Computed values

Calculations on MgSc₃Ru₂ (110) (P4/mmm) (film thickness 4.5 Å) with HSE06 (remark: doubtful: it includes the strain energy of another functional's geometry) yield a surface energy of 1.7 J/m2.

With HSE06, we obtain for SrGaTaO₅ (C2/c) a lattice constant a of 6.959 Å, a lattice constant b of 9.241 Å, a lattice constant c of 7.507 Å, a density of 6.323 g/cm³, a mean distance to the nearest neighbour of 1.952 Å and a β of the conventional cell of 114.5 °.